| formula | symmetry | theory | remark | Debye temperature from elastic constants [K] |
|---|---|---|---|---|
| AgCu$_2$Ga | P-6m2, no. 187 | r2SCAN meta-GGA | - | 306.3 |
| KNa$_4$Br$_5$ | R-3m, no. 166 | DFT (PBEsol) | - | 203.8 |
| W$_3$Fe | Fm-3m, no. 225 | DFT (PBEsol) | not the ground state | 356.2 |
| V$_2$GaC | R3m, no. 160 | DFT (PBEsol) | - | 663.0 |
| Na$_2$MoO$_2$Te$_2$ | C2/c, no. 15 | DFT (PBEsol) | - | 132.3 |
| Nb$_4$Pd | C2/m, no. 12 | DFT (PBEsol) | - | 340.4 |
| LaNi$_4$Ga | Cmmm, no. 65 | HSE06 hybrid DFT | - | 356.0 |
| TlLaSTe | R3m, no. 160 | DFT (PBEsol) | - | 172.4 |